- Mg3AsP [Cmme, no. 67]: SevenNet-0 (machine-learned potential) heat of formation -0.52 eV per atom
- MoWTa(1 0 0) [I4mm, no. 107], 9.5 Å film: SevenNet-0 (machine-learned potential) surface formation energy 3.44 J/m²
- ordered Zr0.5Ti0.5PtSi(1 0 0) [Pmn2_1, no. 31], 7.7 Å film: DFT-PBE mean distance to the closest neighbouring atom 2.502 angstrom, vertical distance between the film's topmost and bottommost nuclei 6.181 angstrom, minimum nearest-neighbour distance 2.366 angstrom
- ordered Cd0.5Zn0.5Te(11-20) [R3m, no. 160], 6.8 Å film: DFT-PBE E_vac − E_VBM 5.28 eV